LiIrNbO6 (space group P42nm, #102); r²SCAN; enthalpy of formation: -1.79 eV/atom